Calculated properties

Crystal & Symmetry & Theory & Calculated bandgap [eV] \\
\hline
RbKPtTe2 & Imm2 & HISS & 1.92 \\